Calculated properties

Ni3Mo2O8(TeO3) in C2/m, no. 12, (11-1) face, outermost layer O, subsurface NiO, O and NiO2, from the bulk band edges by r2SCAN+U -> electron affinity χ 3.97 eV
SrSi(AsO4)2 in C2/m, (001) surface, ending in half a plane of Sr over O, from the bulk band edges by DFT-HSE06 -> electron affinity χ 0.15 eV
Cu2MgSnTe4 in I-4, (001) surface, ending in half a plane of CuSn over 2 Te, from the bulk band edges by r2SCAN+rVV10 -> electron affinity χ 4.88 eV
barium strontium antimonide (Ba2SrSb2) in P2_1/c, no. 14, (010) face, outermost layer Ba, subsurface Ba and Sr, from the bulk band edges by DFT-HSE06 -> electron affinity χ 1.14 eV
Mg5Si2O8F2 in P21/c, (001) surface, ending in O over MgO, from the bulk band edges by DFT-HSE06 -> electron affinity χ 1.88 eV
half-Heusler YPdBi (110) surface, outermost layer YPdBi, subsurface YPdBi, from the bulk band edges by DFT-HSE06 -> electron affinity χ 3.25 eV
Ga2AlSb3 in I-4m2, (001) surface, ending in half a plane of Ga over Sb and Ga, from the bulk band edges by r2SCAN+rVV10 -> electron affinity χ 3.73 eV
CaReO4Cl·2H2O (110) surface in Cmcm, no. 63, outermost layer O, subsurface Cl, from the bulk band edges by DFT-r2SCAN -> electron affinity χ 4.17 eV
cesium thulium cadmium telluride (CsTmCdTe3) in Cmcm, no. 63, (010) face, outermost layer a half layer of Cs, subsurface 2 Te, from the bulk band edges by DFT-HSE06 (remark: 4f levels left out) -> electron affinity χ 0.76 eV
vysotskite (PdS) in P42/m, (121) surface, ending in S over S and Pd, from the bulk band edges by DFT-HSE06 -> electron affinity χ 5.51 eV
BiInO3 in Pna21, (100) surface, ending in O over O and Bi, from the bulk band edges by DFT-HSE06 -> electron affinity χ 2.69 eV
half-Heusler HfRhSb (111) surface, outermost layer Hf, subsurface Rh, from the bulk band edges by DFT-r2SCAN -> electron affinity χ 2.58 eV
ordered Ba0.25Sr0.75S (111) surface in P4/mmm, no. 123, outermost layer a half layer of BaS, subsurface SrS, from the bulk band edges by DFT-HSE06 -> electron affinity χ 1.78 eV
CuGa2AsSe2 (116) surface in I-4m2, no. 119, outermost layer CuGa2AsSe2, subsurface CuGa2AsSe2, from the bulk band edges by DFT-r2SCAN -> electron affinity χ 4.64 eV
ordered Hg0.25Zn0.75Se (100) surface in Pmn2_1, no. 31, outermost layer Se, subsurface 2 Zn, from the bulk band edges by r2SCAN+rVV10 -> electron affinity χ 4.65 eV
yttrium niobium sulfide (YNb3S6) in P6_3/mcm, no. 193, (10-11) face, outermost layer a half layer of Nb, subsurface S, S, Nb, S and Y, from the bulk band edges by DFT-r2SCAN -> electron affinity χ 3.72 eV
CaCuP2O7 (001) surface in P2_1/c, no. 14, outermost layer a half layer of O, subsurface P, O, O, a half layer of O and Cu, from the bulk band edges by DFT-HSE06 -> electron affinity χ 7.05 eV
potassium molybdenum bromide (K3Mo2Br9) in P6_3/m, no. 176, (10-11) face, outermost layer Br, subsurface K, from the bulk band edges by DFT-HSE06 -> electron affinity χ 2.93 eV
Cu2SiSe2S (100) surface in Cmc2_1, no. 36, outermost layer Se, subsurface Cu, from the bulk band edges by DFT-r2SCAN -> electron affinity χ 3.76 eV
ordered Rb0.5Li0.5F (001) surface in C2/c, no. 15, outermost layer Rb, subsurface F, from the bulk band edges by DFT-HSE06 -> electron affinity χ -0.59 eV
Sr2Ti2As2OF2 (103) surface in I4/mmm, no. 139, outermost layer TiO, subsurface As, from the bulk band edges by DFT-r2SCAN -> electron affinity χ 2.81 eV
SbB2O4F (10-10) surface in P3_2, no. 145, outermost layer F, subsurface O and SbB, from the bulk band edges by DFT-HSE06 -> electron affinity χ 2.91 eV
TbPS4 (112) surface in I4_1/acd, no. 142, outermost layer S, subsurface a half layer of S and S, from the bulk band edges by DFT-r2SCAN (remark: 4f levels left out) -> electron affinity χ 4.19 eV
Cu3VTe3S (11-20) surface in R3m, no. 160, outermost layer CuTe, subsurface CuVTeS, from the bulk band edges by DFT-r2SCAN -> electron affinity χ 3.72 eV
strontium cobalt tantalum oxide (Sr2CoTaO6) in Fm-3m, no. 225, (100) face, outermost layer CoTaO4, subsurface Sr2O2, from the bulk band edges by DFT-HSE06 -> electron affinity χ 3.15 eV
zinc beryllium telluride (ZnBeTe2) in I-42d, no. 122, (102) face, outermost layer Te, subsurface Zn2Be2Te2, from the bulk band edges by r2SCAN+rVV10 -> electron affinity χ 3.09 eV
SrCu2S2 in Pnma, (001) surface, ending in SrS over Cu, from the bulk band edges by DFT-r2SCAN -> electron affinity χ 1.87 eV
lanthanum copper oxide (LaCu7O12) in Im-3, no. 204, (110) face, outermost layer 2 O, subsurface O, from the bulk band edges by DFT-r2SCAN -> electron affinity χ 6.06 eV
Zn3BeS4 in I-42m, (102) surface, ending in S over Zn3BeS2, from the bulk band edges by DFT-r2SCAN -> electron affinity χ 3.04 eV
AgHg2BS4 (110) surface in Pmn2_1, no. 31, outermost layer Ag, subsurface S, from the bulk band edges by DFT-HSE06 -> electron affinity χ 4.31 eV
scandium molybdenum oxide (Sc6MoO12) in R-3, no. 148, (0001) face, outermost layer 3 O, subsurface 3 O and 3 Sc, from the bulk band edges by DFT-HSE06 -> electron affinity χ 3.91 eV
beta-NaFeO2-type CdGeN2 (100) surface, outermost layer N, subsurface CdGe, from the bulk band edges by DFT-r2SCAN -> electron affinity χ 4.48 eV